Calculated properties

Ir2YLaGe4 (space group Immm, #71) by r²SCAN -> mean Bader basin volume (La) 21.8 Å³, mean Bader basin volume (Y) 14.5 Å³, mean Bader basin volume (Ir) 22.9 Å³, mean Bader basin volume (Ge) 18.8 Å³
Sr2Sb (space group I4/mmm, #139), 121Sb Mössbauer spectrum by r²SCAN+rVV10 -> isomer shift against InSb (Sb) 1.48 mm/s, quadrupole coupling (Sb) 1.52 mm/s, field gradient Vzz (Sb) -3.47 ×10²¹ V/m², field gradient's asymmetry (Sb) 0.00
SrPt3Ge (space group I4mm) by r²SCAN -> states at Fermi level with spin-orbit coupling 0.25 per eV per atom
PdCu2KBr8 (space group P-1, #2) by r²SCAN+U+rVV10 -> mean Bader basin volume (K) 23.7 Å³, mean Bader basin volume (Cu) 13.6 Å³, mean Bader basin volume (Pd) 15.3 Å³, mean Bader basin volume (Br) 33.8 Å³
AuBa2Ge (space group Cmcm, #63) by r²SCAN -> reflectance (450 nm) 33 %, reflectance (550 nm) 33 %, reflectance (633 nm) 39 %, reflectance (650 nm) 39 %
Al3RuY3Si2 (space group P-62m, #189) by r²SCAN (remark: metallic, and in good metals electrons carry most of the heat) -> electronic thermal conductivity by Wiedemann Franz at 300 K (PBEsol) 16 W/(m K), bulk over shear modulus 1.36, longitudinal sound speed 6.44 km/s, transverse sound speed 3.92 km/s, mean sound speed 4.33 km/s, Debye temperature 480 K, minimum lattice thermal conductivity 1.1 W/(m K)
Y4CaTe5 (space group I4/m, #87) by r²SCAN+rVV10 -> elastic constant (C11) 137 GPa, elastic constant (C12) 34.8 GPa, elastic constant (C13) 15.9 GPa, elastic constant (C33) 159 GPa, elastic constant (C44) 14.1 GPa, elastic constant (C66) 34.5 GPa
AlBiS3 (space group P21/c, #14) by r²SCAN+rVV10 -> elastic constant (C46) 3.1 GPa
Zr2UNa2Se6 (space group C2/m, #12) by r²SCAN+rVV10 -> mean Bader charge (Na) 0.86 e, mean Bader charge (U) 1.83 e, mean Bader charge (Zr) 1.92 e, mean Bader charge (Se) -1.23 e
Pt4MnLa2Si3 (space group P-4m2, #115) by r²SCAN -> sizes of spin moments (with spin-orbit coupling, Mn) 3.83 μB
Ru2VTi (space group Fm-3m, #225), 99Ru Mössbauer spectrum by r²SCAN -> isomer shift against Ru metal (Ru) 0.05 mm/s, quadrupole coupling (Ru) 0.07 mm/s, field gradient Vzz (Ru) 0.86 ×10²¹ V/m², field gradient's asymmetry (Ru) 0.00
FeWTi2 (space group P4/mmm, #123) by r²SCAN -> volume 14.8 Å³/atom
BiLaCa2O6 (space group R-3, #148) by r²SCAN -> mean electron mass 1.00 m_e
tripod kagome Mg2Gd3Sb3O14 by r²SCAN -> magnetisation 0.30 T
BaCrP2O7 (space group P-1) by r²SCAN+U -> largest spin moment within a sphere 3.13 μB
PtSc6As2Se3 (space group C2/m, #12) by r²SCAN -> reflectance (450 nm) 35 %, reflectance (550 nm) 29 %, reflectance (633 nm) 29 %, reflectance (650 nm) 29 %